Simulation summary

## organosilicate glass (SiCOH) with one methyl group to three Si (modelled as Si30C10O55H30), reaction Si-CH3 + H2 → Si-H + CH4 of one molecule with one Si-CH3 bond, lowest found in a search over such bonds
r²SCAN+rVV10 results
remark: this method missed its lab check on reaction energies; the glass is a bond-switching model
reaction energy E_rxn (w.r.t. the isolated molecule and bare glass, by-product outgassed, negative if downhill): -0.12 eV

## surface reaction CH3OH* → CH2OH* + H* on the Si-terminated IrSi(011) surface (axes b < a < c)
rev-vdW-DF2 results
remark: not checked against measurements
reaction energy with each species adsorbed separately: 0.24 eV

## amorphous Si3N4 with 4.3 NH2 and 4.3 NH per nm², reaction [C5H8O2]H* + RuO4 → [C5H8O2]ORuO2(OH)* at a full inhibitor layer of pivalic acid (bound by tBuCOOH + NH2* → C5H9O2* + NH3; 3.4 per nm²), less one molecule per cell,, 1.16 nm² cell
r²SCAN+rVV10 results
remark: not checked against measurements; its edge-sharing tetrahedra may be unusually reactive; one patch of a glass that a learned potential made; the slab has a lower form
final-state energy with products adsorbed, relative to reactants at infinite separation: -1.39 eV

## surface reaction CCHCHC_ads → CHCHC_ads + C_ads over Ir(111)
RPBE//rev-vdW-DF2 results
remark: not checked against measurements
reaction energy with each species adsorbed separately: 0.57 eV

## CH3NH(a) → CH3(a) + NH(a) at the Si-terminated Mo5Si3(110) surface
optB88-vdW//rev-vdW-DF2 results
remark: not checked against measurements
reaction energy with each species adsorbed separately: -0.37 eV

## reaction of Ti(N(CH3)2)2Cl2* with AlCl3* to give Ti(N(CH3)2)2Cl* and AlCl4* on Al-terminated γ-TiAl(110)
r²SCAN+rVV10//rev-vdW-DF2 results
remark: this method puts whole depositions too far uphill; the slab's lower magnetic state isn't used
reaction energy with each species adsorbed separately: 0.54 eV

## reaction Ni(tmeda)Cl* → Ni(tmeda)* + Cl* on Ni/Si-terminated NiSi(111), tmeda: tetramethylethylenediamine
optB88-vdW//rev-vdW-DF2 results
remark: this method puts whole depositions too far uphill
reaction energy with each species adsorbed separately: -0.81 eV

## hydroxylated α-cristobalite SiO2(101) (4.9 OH/nm², single silanols), etch step (*O)2HfF2 + HF(g) + H2O(g) → (*O)HfF3 + *OH + H2O(g) (HF breaking the Hf-O back bond, with H2O as the proton's relay; once the site has reacted with 1 HF; Hf in place of the reacting Si atom; the site also has a dative bond to *OH), simulation cell of 1.63 nm²
HSE06-D3(BJ)//r²SCAN+rVV10 results
remark: not checked against measurements; other bonds change too
reaction energy from separated reactants to separated products at the most favorable site found: -0.54 eV

## reaction of adsorbed HCl with adsorbed O to form adsorbed OH and adsorbed Cl on tungsten (110)
rev-vdW-DF2 results
remark: not checked against measurements
reaction energy with each species adsorbed separately: -1.09 eV

## CH2N(ads) → CH2(ads) + N(ads) on HfN(100) (Hf/N termination)
rev-vdW-DF2 results
remark: not checked against measurements; the program warned about an electronic state
reaction energy with each species adsorbed separately: 1.16 eV

## reaction TiF* → Ti* + F* on Si/Ti-terminated C54-TiSi2(131) (axes a < b < c)
rev-vdW-DF2 results
remark: this method puts whole depositions too far uphill
reaction energy with each species adsorbed separately: 0.51 eV

## Al(CH2CHCH2)(CH3)2* fragmentation step giving Al(CH2CHCH2)(CH3)* + CH3* on an IrAl(110) slab with an Al/Ir mixed termination
r²SCAN+rVV10//rev-vdW-DF2 results
remark: this method puts whole depositions too far uphill
reaction energy with each species adsorbed separately: -0.16 eV

## dissociation step *CHOH → *CH + *OH on the (0001) facet of Ru
optB88-vdW//rev-vdW-DF2 results
remark: not checked against measurements
reaction energy with each species adsorbed separately: -1.22 eV

## reaction Rh(acac)* + O* → Rh(CH3C(O)CHC(CH2)O)* + OH* on Rh(211), acac: acetylacetonate
r²SCAN+rVV10//rev-vdW-DF2 results
remark: this method puts whole depositions too far uphill; the slab's lower magnetic state isn't used
reaction energy with each species adsorbed separately: -0.80 eV

## surface reaction CH2CHCH* → CHCHCH* + H* on the Si-terminated PtSi(011) surface (axes b < a < c)
optB88-vdW//rev-vdW-DF2 results
remark: not checked against measurements
reaction energy with each species adsorbed separately: 0.32 eV

## TiSi(210) surface reaction SiHI2* → SiI2* + H* (Si-terminated slab, cell edges b < c < a)
r²SCAN+rVV10//rev-vdW-DF2 results
remark: not checked against measurements; a bond is so stretched that an adsorbate may be little more than its pieces
reaction energy with each species adsorbed separately: 0.05 eV

## otherwise bare Si(001)-(2×1), reaction PH* → P* + H* (decomposition of an adsorbed fragment; the group's H moves to a surface Si atom that is bonded to its site) bridging neighbouring atoms of two dimers in one row (Si and Si), A = 2.36 nm² per surface cell
rev-vdW-DF2//r²SCAN+rVV10 results
remark: not checked against measurements; a state with two lone dangling bonds may have a lower, spin-polarized form; other bonds change too; the path was followed in a higher electronic state; the surface rearranged as it relaxed
energy change of the reaction: -0.78 eV

## TiN(100) (clean surface), reaction MoF6 → MoF5* + F* at a full inhibitor layer of aniline (bound by aniline → C6H6N* + ½ H2; 4.5 per nm²), less one molecule per cell,, A = 1.78 nm² per cell
optB88-vdW//r²SCAN+rVV10 results
remark: not checked against measurements
final-state energy with products adsorbed, relative to reactants at infinite separation: -5.35 eV

## clean GaN (10-10) facet, reaction Si (adatom) + Ga (top layer) → Si (top layer) + Ga (adatom) (an adatom's exchange into the top layer), A = 1.32 nm² per surface cell
rev-vdW-DF2//r²SCAN+rVV10 results
remark: not checked against measurements
energy change of the reaction: -1.67 eV

## reaction Mo((CH3)3CN)2(N(CH3)2)(NH3)* → Mo((CH3)3CN)2(NH3)* + N(CH3)2* on Mo/N-terminated β-Mo2N(001)
RPBE//rev-vdW-DF2 results
remark: this method puts whole depositions too far uphill; the program warned about an electronic state
reaction energy with each species adsorbed separately: -0.48 eV

## bond scission of adsorbed MoCl4 that gives MoCl3* and Cl* on molybdenum (111)
optB88-vdW//rev-vdW-DF2 results
remark: this method puts whole depositions too far uphill
reaction energy with each species adsorbed separately: -2.00 eV

## the reaction Al(N(CH3)2)Br* → AlBr* + N(CH3)2* on Al-terminated Al3Ti(110)
r²SCAN+rVV10//rev-vdW-DF2 results
remark: this method puts whole depositions too far uphill
reaction energy with each species adsorbed separately: 0.47 eV

## dissociation of adsorbed cyclo[CH2CH2CH2CH2CH] into cyclo[CH2CH2CH2CHCH]* and H* on Ni(111)
optB88-vdW//rev-vdW-DF2 results
remark: not checked against measurements
reaction energy with each species adsorbed separately: -0.50 eV

## dissociation of adsorbed SiCl2I into SiCl2* and I* on Si-terminated NbSi2(10-12)
rev-vdW-DF2 results
remark: not checked against measurements
reaction energy with each species adsorbed separately: -0.42 eV

## the reaction WOCl2* → WOCl* + Cl* on Si-terminated tetragonal WSi2(112)
optB88-vdW//rev-vdW-DF2 results
remark: this method puts whole depositions too far uphill
reaction energy with each species adsorbed separately: -1.03 eV

## Al(acac)I* + I* formation from Al(acac)I2* at the Al/Ni-terminated (110) facet of NiAl, acac: acetylacetonate
optB88-vdW//rev-vdW-DF2 results
remark: this method puts whole depositions too far uphill
reaction energy with each species adsorbed separately: -0.93 eV

## the reaction cyclo[CH(CH2CH3)CH2CH2CH2CH2]* → cyclo[C(CH2CH3)CH2CH2CH2CH2]* + H* on Si-terminated CoSi2(111)
r²SCAN+rVV10//rev-vdW-DF2 results
remark: not checked against measurements
reaction energy with each species adsorbed separately: -0.16 eV

## AlN(0001) with 3/4 ML NH2 and 1/4 ML NH3 on the top-layer Al atoms, reaction N-H* + MoO2Br2 → N-MoOBr2(OH)*, A = 1.00 nm² per cell
HSE06-D3(BJ)//r²SCAN+rVV10 results
remark: not checked against measurements; other bonds change too; the polar slab has an unscreened field
reaction energy from the separated reactants to the adsorbed products, with the surface annealed: -1.31 eV

## surface reaction Ta(NH2)Br3(ads) → Ta(HBr)(NH)Br2(ads) on N-terminated ε-TaN(10-11)
r²SCAN+rVV10//rev-vdW-DF2 results
remark: this method puts whole depositions too far uphill
reaction energy with each species adsorbed separately: 1.34 eV

## reaction AlCpCl* → AlCl* + (Cp)* on Al/Co-terminated CoAl(110)
optB88-vdW//rev-vdW-DF2 results
remark: this method puts whole depositions too far uphill
reaction energy with each species adsorbed separately: 0.17 eV

## surface reaction SiH2OCH3(a) → CH3O(a) + SiH2(a) on ZrSi2(021) terminated by Si (cell with c < a < b)
rev-vdW-DF2 results
remark: not checked against measurements
reaction energy with each species adsorbed separately: -0.43 eV

## otherwise clean Si(001)-2×1 in which the first atom's dimer partner is one C atom, reaction Cl* + H* → HCl(g) (recombinative desorption) at neighbouring atoms of two dimers in one row (Si-Cl and Si-H), A = 2.36 nm² per surface cell
RPBE//r²SCAN+rVV10 results
remark: not checked against measurements
overall reaction energy, products separated: 1.98 eV